Computed values

Crystal & Case & Theory & Wiberg bond order from Cu to hydroxide \\
\hline
[Cu(OH)4]⁻ anion in water & square planar, singlet & ωB97M-V/SMD//B3LYP-D4 with no outer waters & 0.38 \\